{"compound": "CdMg3Se4", "space_group": "Cm", "method": "GGA-PBEsol", "average electron effective mass [mₑ]": 0.16}
{"compound": "silicon carbide", "space_group": "P-6m2", "method": "LAK", "average electron effective mass [mₑ]": 0.41, "lab value": "SiC (phase not stated): electron mass 0.6 m_e"}
{"compound": "CdMg2Te4Zn", "space_group": "P-4m2", "system": "superlattice, 1/1 stacking", "method": "GGA-PBE", "average electron effective mass [mₑ]": 0.13}
{"compound": "ZrSnS3Te", "space_group": "P21", "system": "4 + 4 superlattice", "method": "r²SCAN", "average electron effective mass [mₑ]": 1.03}
{"compound": "Al2GaInP4", "space_group": "P-4m2", "system": "superlattice, 1/1 stacking", "method": "revPBE", "average electron effective mass [mₑ]": 0.20}
{"compound": "CdHg2MgTe4", "space_group": "Pc", "system": "superlattice, 2/2 stacking", "method": "GGA-PBE", "average electron effective mass [mₑ]": 0.03}
{"compound": "AlGaIn2N4", "space_group": "Pm", "system": "superlattice, 2/2 stacking", "method": "GGA-PBE", "average electron effective mass [mₑ]": 0.10}
{"compound": "Be2Br3I", "space_group": "Cm", "method": "DFT-LDA", "average electron effective mass [mₑ]": 0.28}
{"compound": "Zn2SeS", "space_group": "P3m1", "system": "4 + 4 superlattice", "method": "GGA-PBE", "average electron effective mass [mₑ]": 0.13}
{"compound": "MgO6Sn2Zn", "space_group": "Pm", "system": "superlattice, 2/2 stacking", "method": "GGA-PBEsol", "average electron effective mass [mₑ]": 0.15}
{"compound": "cubic perovskite strontium titanate", "method": "GLLB-SC", "average electron effective mass [mₑ]": 0.73, "lab value": "electron mass 1.3 m_e (density-of-states, degenerate n-type, Schottky barrier tunnelling)"}
{"compound": "GeN2OSi", "space_group": "Cm", "system": "superlattice, 2/2 stacking", "method": "GGA-PBEsol", "average electron effective mass [mₑ]": 0.53}